1. Mg6Pd3Sn (P4/mmm), (001) surface: r²SCAN work function 4.32 eV
2. monoclinic Tm₅Pb₃Ge(110) slab (C2/m): r²SCAN work function 3.58 eV